Computed values

Ni7Al (I4/mmm), (100) surface, 3.5 Å film; r²SCAN; net moment 0.55 μB/atom
calcium ruthenium trioxide (R-3c), (11-20) slab, t_film = 5.5 Å; GGA-PBEsol; net moment 0.00 μB/atom